Calculated properties

bismuth orthoniobate [C2/c]
functional: HSE06 hybrid DFT
formation energy from the elements: -2.12 eV per atom

Ta₂CN [Cmc2₁]
functional: r²SCAN+rVV10
formation energy from the elements: -0.89 eV per atom